[DFT-PBEsol] Ge3Si3N8 (#6): volume = 11 Å³ per atom
[Stillinger-Weber (force field)] CdHgSSe (P3m1), -1.5% uniaxial strain along [11-20]: volume = 26 Å³ per atom
[DFT-PBEsol] CoNi2RuSi4 (#6), pressurized to 6 GPa: volume = 12 Å³ per atom
[DFT-PBEsol] Ga3Al2Sb3Bi2 (#160), biaxial ε_∥ = +1%, (0001) plane: volume = 30 Å³ per atom
[DFT-PBE] CuZn2InSe4 (#121), pressurized to 0.5 GPa: volume = 24 Å³ per atom
[GFN1-xTB (tight binding)] GaAlP2 (R3m), -0.75% biaxial strain in the (11-20) plane: volume = 22 Å³ per atom
[PW91] LiBS2 (#160), pressurized to 6 GPa: volume = 14 Å³ per atom
[MACE-MPA-0 (machine-learned potential)] La2Ni8AlGa (P-6m2): volume = 15 Å³ per atom
[rVV10] GeBi3SbSe7 (#156): volume = 29 Å³ per atom
[DFT (LDA)] Cd2SnZnO4 (#25): volume = 15 Å³ per atom
[DFT-PBEsol] Cd2ZnSe3 (#156), biaxial ε_∥ = -0.75%, (11-20) plane: volume = 26 Å³ per atom
[SevenNet-l3i5 (machine-learned potential)] Li2TaNbO6 (#83): volume = 12 Å³ per atom
[DFT-PBEsol] Ta2NbN3 (P-62m), at 2 GPa: volume = 11 Å³ per atom
[PET-MAD-S 1.6 (machine-learned potential)] Cd3Zn2S3Se2 (#8), +2.25% [001] uniaxial strain: volume = 24 Å³ per atom
[DFT-PBEsol] WMoS6 (Pmma) (remark: doubtful: it relaxed to a cell whose proportions differ from the given one's by over 8%): volume = 29 Å³ per atom
[DFT-PBE] In2GaAl2P5 (#8): volume = 23 Å³ per atom